AM05 predicts that Ag₄S₅O (space group C2, #5) (remark: doubtful: it includes the strain energy of another functional's geometry) has an energy of mixing from Ag2O3 and Ag2S3 in the Fdd2 structure of 18.34 meV/atom.